[r²SCAN-D4//PBE0-D3(BJ)] gas-phase reaction Rh(MeCp)(C2H4)2 + H2 → RhH(C2H4)2 + MeCpH (remark: not checked against measurements; the saddle lies below the separated products; oxidative addition wasn't searched): single-step enthalpy barrier at 298 K from separated reactants = 146.7 kJ mol⁻¹
[PBE0-D3(BJ)//ωB97X-D3(BJ)] gas-phase dissociative ionization e⁻ + InH3(NHMe2) → InH3⁺ (as loosely held pieces) + HNMe2 + 2 e⁻ (remark: not checked against measurements): thermodynamic energy threshold E_thr at 0 K = 10.34 eV
[PBE0-D3(BJ)//ωB97X-D3(BJ)] gaseous AlMe2(CF3), name: dimethyl(trifluoromethyl)aluminium (remark: not checked against measurements): EA_adiab = 0.71 eV, negative-ion vertical detachment energy = 1.59 eV
[r²SCAN-D4/SMD//B3LYP-D4 with no outer waters] aqueous conversion of [Co(C3H4N2)2(H2O)4]²⁺ (octahedral, quartet, ligand bound by 2 ring N, protonated at ring N ×2) to [Co(C3H4N2)2(H2O)2]²⁺ (tetrahedral, quartet, ligand bound by 2 ring N, protonated at ring N ×2), balanced by liquid water; ligand, in any protonation state: imidazole (remark: not checked against measurements): standard Gibbs energy change (ΔG°, 25 °C) = 23.8 kJ mol⁻¹
[rev-vdW-DF2] bilayer MoSe2 (0° twist, sliding from AbA BcB to AbA CaC), under +4% biaxial strain, stacking listed bottom to top, anions in uppercase (remark: the same calculation in r2SCAN+rVV10 missed its lab check; sensitive to the choice of valence shells): domain wall (DW) width (shear type, Frenkel-Kontorova estimate) = 3.14 nm
[r²SCAN+rVV10//rev-vdW-DF2] reaction C6H6* → cyclo[CCHCHCHCHCH]* + H* on Si-terminated C54-TiSi2(111) precovered with 18.4 Si per nm², simulation cell of 1.36 nm² in the surface plane (remark: not checked against measurements; the surface itself rearranges; the layer rearranges into a lower form than its reference; an adsorbed state may be short-lived; the layer is metastable): ΔE_rxn (species adsorbed separately) = -1.21 eV
[r2SCAN] amorphous In-Ga-Zn oxide (In:Ga:Zn = 1:1:2), Zn atom (neighbours O at 1.87, 1.91 and 1.99 Å; H at 1.74 Å; nearest metal Ga at 2.98 Å; 1.74 Å from the defect) at an O vacancy holding two H (charge +2; as one H on metal and a hydroxyl; the missing O was bonded to 2 In and 2 Zn; nearest metals Zn at 1.8 Å, In at 2.1 Å, In at 2.4 Å, Zn at 3.0 Å and Ga at 3.4 Å) (remark: such values missed their lab check; a learned potential made the glass; the sign means little, as η is near 1): ⁶⁷Zn quadrupolar coupling constant C_Q = 19.5 MHz, electric field gradient asymmetry parameter = 0.90
[r2SCAN] amorphous multicomponent oxide with In, Ga and Zn cations in a mole ratio of 2:1:1, In atom (with a share of the trapped electrons; neighbours O at 2.17, 2.30, 2.33, 2.36 and 2.43 Å; nearest metal Ga at 2.76 Å; 2.96 Å from the defect) at interstitial H (charge -1; as a hydroxyl; nearest metals Zn at 2.5 Å, Ga at 2.8 Å, In at 2.8 Å, In at 3.0 Å and In at 3.0 Å) (remark: not checked against measurements; a learned potential made the glass; it may ionize in a larger cell; metals trap two of the electrons, and in HSE06 such forms are almost never as stable as charge +1; without the cell's charged background, about 0.2 eV higher per unit of positive charge; with the core hole its sign may differ): In 1s BE shift (initial state only) vs. mean In BE of the defect-free film = 0.37 eV, initial-state indium 1s core-electron binding energy minus that of the same atom without the defect = 0.08 eV
[HSE06-D3(BJ)//r²SCAN+rVV10] amorphous Si3N4 surface bearing 4.3 fluorine atoms and 4.3 NH groups per square nanometer, etch step (*N)SiF3 + FNO(g) → *N(NO) + SiF4(g) (FNO breaking the last Si-N back bond; once the site has reacted with 2 HF), Si site, reactant r(Si-F) = 1.57, 1.58, 1.58 Å and r(Si-N) = 1.67 Å, rupture of the 1.67 Å bond, A_cell = 1.16 nm² (remark: not checked against measurements; one patch of a glass that a learned potential made; one site of one small amorphous model; the surface is metastable, as it has a lower form): energy change on adsorption of the intact reactant (negative if bound) = -0.29 eV
[HSE06] interstitial oxygen in low-density amorphous InGaZnO4 (5.24 g/cm³), at a site where it rests at charge 0 as a peroxide ion, with O bonded to Ga at 1.93 Å, Zn at 2.25 Å, In at 2.48 Å, and O bonded to Zn at 2.11 Å, In at 2.15 Å, Zn at 2.38 Å, Fermi level at the conduction band minimum, against ½O2 (remark: a learned potential made the glass; not checked against measurements, and a related check on crystals missed; one site in one model): E_f (q = 0) = 0.74 eV, E_f (q = -2) = -1.59 eV
[HSE06 on r²SCAN+rVV10 geometries] freestanding HfO2 membrane with (100) faces and 6 cation layers, derived from the monoclinic P21/c polymorph, 1 HCl adsorbed on each surface per 27 Å² cell (remark: not checked against measurements): γ_surf (mean of both faces, relative to the crystal and free HCl at 0 K) = 0.7 J m⁻², energy above the monoclinic bulk (space group P21/c), with HCl referenced to the free molecule at 0 K = 202.0 meV per cation, average adsorption energy E_ads per HCl molecule, referenced to the clean slab (negative if favourable) = -1.881 eV
[PBEsol ΔSCF on r²SCAN+rVV10 geometries] Ir(111)-(2×2)-O (θ = 1/4, fcc sites), C atom (in C2H5Zn; bonded to 2 H, C and Zn) of reacted ZnEt2 (split into C2H5Zn (on Ir) and C2H5 (on Ir)), at a coverage of 0.98/nm² (remark: its lab check passed, but had no case like this; other products may be lower): E_B(C 1s) (E_F = 0, calibrated to one experimental line) = 282.96 eV